Simulation summary

AgBr$_{6}$RbRu (C2, #5) was studied in r2SCAN+rVV10, where its number of 4p electrons per rubidium atom in filled states equals 6.0, its band center ε_4p − E$_{VBM}$ of occupied Rb states equals -10.19 eV, its number of 4d electrons per silver atom in filled states equals 9.9, its band center ε_4d − E$_{VBM}$ of occupied Ag states equals -2.30 eV, its number of 4d electrons per ruthenium atom in filled states equals 6.5 and its band center ε_4d − E$_{VBM}$ of occupied Ru states equals -3.11 eV.

Within r2SCAN, Cr$_{3}$Mo$_{5}$ (Cmmm, #65) is found to have a number of 4d electrons per molybdenum atom in filled states of 5.2, a Mo 4d-band center vs. E$_{F}$ (occupied states) of -2.97 eV, a number of 3d electrons per chromium atom in filled states of 5.1 and a Cr 3d-band center vs. E$_{F}$ (occupied states) of -2.28 eV.

BiGdO$_{3}$ (R$\bar{3}$, #148) was studied in r2SCAN, where its number of 5d electrons per gadolinium atom in filled states equals 1.2, its band center ε_5d − E$_{VBM}$ of occupied Gd states equals -2.83 eV, its number of 4f electrons per gadolinium atom in filled states equals 7.1, its band center ε_4f − E$_{VBM}$ of occupied Gd states equals -2.78 eV, its number of 6s electrons per bismuth atom in filled states equals 1.7 and its band center ε_6s − E$_{VBM}$ of occupied Bi states equals -8.26 eV.

C$_{13}$H$_{15}$ClN$_{4}$O$_{3}$ (P1, #1) was studied in r2SCAN+rVV10, where its number of 2p electrons per carbon atom in filled states equals 2.6, its band center ε_2p − E$_{VBM}$ of occupied C states equals -4.96 eV, its number of 1s electrons per hydrogen atom in filled states equals 0.7, its band center ε_1s − E$_{VBM}$ of occupied H states equals -5.03 eV, its number of 2p electrons per oxygen atom in filled states equals 4.6 and its band center ε_2p − E$_{VBM}$ of occupied O states equals -3.18 eV.

Co$_{3}$Sb$_{4}$Th$_{3}$ (I$\bar{4}$3d, #220) was studied in r2SCAN, where its number of 5s electrons per antimony atom in filled states equals 1.5, its Sb 5s-band center vs. E$_{F}$ (occupied states) equals -9.60 eV, its number of 5p electrons per antimony atom in filled states equals 3.5 and its Sb 5p-band center vs. E$_{F}$ (occupied states) equals -2.99 eV.

Within r2SCAN+U, AgFeO$_{8}$Se$_{2}$ (C2/m, #12) is found to have a number of 4d electrons per silver atom in filled states of 9.9, a band center ε_4d − E$_{VBM}$ of occupied Ag states of -0.93 eV, a number of 3d electrons per iron atom in filled states of 5.6, a band center ε_3d − E$_{VBM}$ of occupied Fe states of -6.94 eV, a number of 4p electrons per selenium atom in filled states of 1.4 and a band center ε_4p − E$_{VBM}$ of occupied Se states of -6.72 eV.

FeGe2O4 (Imma) was studied in r2SCAN+U, where its number of 2p electrons per oxygen atom in filled states equals 5.0 and its band center ε_2p − E$_{VBM}$ of occupied O states equals -5.22 eV.

KAuTe3 (C2/c) was studied in r2SCAN+rVV10, where its number of 5p electrons per tellurium atom in filled states equals 4.3 and its band center ε_5p − E$_{VBM}$ of occupied Te states equals -2.52 eV.

CCoLiO$_{7}$P (P2$_{1}$, #4) was studied in r2SCAN+U, where its number of 3d electrons per cobalt atom in filled states equals 6.9, its band center ε_3d − E$_{VBM}$ of occupied Co states equals -3.47 eV, its number of 2p electrons per carbon atom in filled states equals 1.4, its band center ε_2p − E$_{VBM}$ of occupied C states equals -5.56 eV, its number of 3p electrons per phosphorus atom in filled states equals 1.0 and its band center ε_3p − E$_{VBM}$ of occupied P states equals -5.18 eV.

B$_{2}$O$_{12}$Pb$_{6}$W (Cmcm, #63) was studied in r2SCAN+rVV10, where its number of 6s electrons per lead atom in filled states equals 1.8, its band center ε_6s − E$_{VBM}$ of occupied Pb states equals -5.90 eV, its number of 6p electrons per lead atom in filled states equals 1.0, its band center ε_6p − E$_{VBM}$ of occupied Pb states equals -3.39 eV, its number of 5d electrons per tungsten atom in filled states equals 3.2 and its band center ε_5d − E$_{VBM}$ of occupied W states equals -4.90 eV.

Rb6Au2OBr2 (C2/m) was studied in r2SCAN+rVV10, where its number of 4p electrons per bromine atom in filled states equals 5.8 and its band center ε_4p − E$_{VBM}$ of occupied Br states equals -3.03 eV.

Br$_{5}$CdRbTl$_{2}$ (I4/mcm, #140) was studied in r2SCAN+rVV10, where its number of 4p electrons per rubidium atom in filled states equals 6.0, its band center ε_4p − E$_{VBM}$ of occupied Rb states equals -9.76 eV, its number of 6s electrons per thallium atom in filled states equals 1.9, its band center ε_6s − E$_{VBM}$ of occupied Tl states equals -3.64 eV, its number of 6p electrons per thallium atom in filled states equals 0.9 and its number of 4d electrons per cadmium atom in filled states equals 10.

Within r2SCAN, CuRbS$_{4}$Y$_{2}$ (Cmcm, #63) is found to have a number of 4p electrons per rubidium atom in filled states of 6.0, a band center ε_4p − E$_{VBM}$ of occupied Rb states of -10.64 eV, a number of 4d electrons per yttrium atom in filled states of 1.8, a number of 3d electrons per copper atom in filled states of 9.7, a band center ε_3d − E$_{VBM}$ of occupied Cu states of -1.79 eV and a number of 3p electrons per sulfur atom in filled states of 4.9.

ordered Rb$_{0.25}$K$_{0.75}$TlBr$_{2}$ (R$\bar{3}$m, #166) was studied in r2SCAN+rVV10, where its number of 6p electrons per thallium atom in filled states equals 0.8, its number of 4p electrons per bromine atom in filled states equals 5.6 and its band center ε_4p − E$_{VBM}$ of occupied Br states equals -1.40 eV.

Within r2SCAN+rVV10, Cs$_{4}$O$_{4}$Pb (P2$_{1}$/c, #14) is found to have a number of 5p electrons per cesium atom in filled states of 5.9, a band center ε_5p − E$_{VBM}$ of occupied Cs states of -7.45 eV, a number of 6s electrons per lead atom in filled states of 1.2, a band center ε_6s − E$_{VBM}$ of occupied Pb states of -7.12 eV, a number of 6p electrons per lead atom in filled states of 1.1 and a band center ε_6p − E$_{VBM}$ of occupied Pb states of -1.84 eV.

CoMoTi$_{2}$ (P4/mmm, #123) was studied in r2SCAN, where its number of 3d electrons per titanium atom in filled states equals 2.9, its Ti 3d-band center vs. E$_{F}$ (occupied states) equals -1.70 eV, its number of 4d electrons per molybdenum atom in filled states equals 5.6, its Mo 4d-band center vs. E$_{F}$ (occupied states) equals -1.77 eV, its number of 3d electrons per cobalt atom in filled states equals 7.8 and its Co 3d-band center vs. E$_{F}$ (occupied states) equals -1.98 eV.

Within r2SCAN+rVV10, LiTlSnTe2 (C2/m) is found to have a number of 5s electrons per tellurium atom in filled states of 1.7, a band center ε_5s − E$_{VBM}$ of occupied Te states of -10.86 eV, a number of 5p electrons per tellurium atom in filled states of 4.6 and a band center ε_5p − E$_{VBM}$ of occupied Te states of -2.11 eV.

Within r2SCAN, Ga$_{2}$GePt$_{8}$ (C2/m, #12) is found to have a number of 5d electrons per platinum atom in filled states of 9.0, a Pt 5d-band center vs. E$_{F}$ (occupied states) of -3.25 eV, a number of 4s electrons per gallium atom in filled states of 1.2, a Ga 4s-band center vs. E$_{F}$ (occupied states) of -7.74 eV, a number of 4p electrons per gallium atom in filled states of 2.3 and a Ga 4p-band center vs. E$_{F}$ (occupied states) of -4.66 eV.

Mn$_{6}$ScSn$_{6}$ (P6/mmm, #191) was studied in r2SCAN, where its number of 3d electrons per scandium atom in filled states equals 1.9, its Sc 3d-band center vs. E$_{F}$ (occupied states) equals -1.75 eV, its number of 3d electrons per manganese atom in filled states equals 5.7, its Mn 3d-band center vs. E$_{F}$ (occupied states) equals -2.70 eV, its number of 5s electrons per tin atom in filled states equals 1.5 and its Sn 5s-band center vs. E$_{F}$ (occupied states) equals -7.70 eV.

Within r2SCAN, Al$_{2}$CuGaHf$_{3}$Rh$_{2}$ (Amm2, #38) is found to have a number of 4s electrons per gallium atom in filled states of 1.1, a Ga 4s-band center vs. E$_{F}$ (occupied states) of -7.07 eV, a number of 4p electrons per gallium atom in filled states of 2.5, a Ga 4p-band center vs. E$_{F}$ (occupied states) of -3.23 eV, a number of 3p electrons per aluminum atom in filled states of 2.4 and an Al 3p-band center vs. E$_{F}$ (occupied states) of -3.24 eV.

In$_{2}$Pt$_{9}$V (P4/mmm, #123) was studied in r2SCAN, where its number of 3d electrons per vanadium atom in filled states equals 3.7, its V 3d-band center vs. E$_{F}$ (occupied states) equals -2.33 eV, its number of 5d electrons per platinum atom in filled states equals 9.0, its Pt 5d-band center vs. E$_{F}$ (occupied states) equals -3.41 eV, its number of 5s electrons per indium atom in filled states equals 1.2 and its In 5s-band center vs. E$_{F}$ (occupied states) equals -6.43 eV.

Sr3CaMn3TiO12 (Pma2) was studied in r2SCAN+U, where its number of 3d electrons per manganese atom in filled states equals 4.8, its band center ε_3d − E$_{VBM}$ of occupied Mn states equals -4.26 eV, its number of 3d electrons per titanium atom in filled states equals 2.0, its band center ε_3d − E$_{VBM}$ of occupied Ti states equals -3.46 eV, its number of 2p electrons per oxygen atom in filled states equals 5.1 and its band center ε_2p − E$_{VBM}$ of occupied O states equals -2.42 eV.

Cl$_{7}$In$_{3}$Np (Cm, #8) was studied in r2SCAN+U, where its number of 5s electrons per indium atom in filled states equals 1.9, its band center ε_5s − E$_{VBM}$ of occupied In states equals -2.05 eV, its number of 5p electrons per indium atom in filled states equals 0.8, its number of 6d electrons per neptunium atom in filled states equals 2.1, its number of 5f electrons per neptunium atom in filled states equals 3.8 and its band center ε_5f − E$_{VBM}$ of occupied Np states equals -2.01 eV.

Within r2SCAN+U, Sr13Mn8O30 (P-1) is found to have a number of 3d electrons per manganese atom in filled states of 4.8, a band center ε_3d − E$_{VBM}$ of occupied Mn states of -3.48 eV, a number of 2p electrons per oxygen atom in filled states of 5.1 and a band center ε_2p − E$_{VBM}$ of occupied O states of -1.99 eV.